Calculated properties

At the optPBE-vdW level, Mo3W4(11-20) (R3m) (film thickness 11.1 Å) shows a work function of 4.78 eV.

At the PBEsol+D3 level, Ga2GeMgN4(100) (I-42m) (film thickness 4.6 Å) shows a work function of 5.46 eV.

According to rVV10, a nanosheet of FIrS (P3m1) (4L) (remark: doubtful) has a work function of 4.14 eV.

According to DFT-PBEsol, Cu2GaPt5(100) (Pbam) (film thickness 8.1 Å) has a work function of 5.09 eV.

At the HSE12 level, Fe5NiPd2Pt2(110) (P4mm) (film thickness 7.5 Å) (remark: doubtful) shows a work function of 4.52 eV.

At the DFT-PBEsol level, MgNi4P2(11-20) (R-3m) (film thickness 3.8 Å) shows a work function of 4.48 eV.

At the DFT-PBEsol level, CHf2N2Nb2(010) (Imm2) (film thickness 4.5 Å) shows a work function of 3.10 eV.

At the DFT-PBEsol level, the (101) surface of Nb4AlB (P4/mcc) (7.7 Å film) shows a work function of 3.89 eV.

At the DFT-PBEsol level, the (001) surface of TiNb10 (C2/m) (18.5 Å film) shows a work function of 3.84 eV.

At the DFT-r2SCAN level, a (0001)-oriented film of Al4Ir2Mn (~13 Å thick, indexed on the ordered crystal's axes, outermost Al replaced by Sn) shows a work function of 4.60 eV.

According to DFT-HSE06, AlInMg(100) (P4/nmm) (film thickness 6.2 Å) (remark: doubtful) has a work function of 3.92 eV.

At the r2SCAN+SOC level, the (001) surface of AgInSn3 (C2/m) (11.6 Å film) shows a work function of 4.11 eV.

According to DFT-r2SCAN, orthorhombic PW(010) (film thickness 8.1 Å) has a work function of 4.56 eV.

At the HISS level, CoCu2Ni(11-20) (R3m) (film thickness 5.0 Å) shows a work function of 4.27 eV.

According to DFT-PBEsol, a (11-20)-oriented film of Au3Pt (approximately 7 Å thick, {110} in cubic notation, with palladium replacing the outermost gold) has a work function of 4.81 eV.

According to vdW-DF3-opt2, AlCu5(10-10) (P-62m) (film thickness 7.6 Å) has a work function of 4.84 eV.